r2SCAN gives SrCaC₄N₄S₄ [C2] (remark: without LO-TO splitting) a highest optical phonon frequency at Γ of 2096 cm^-1.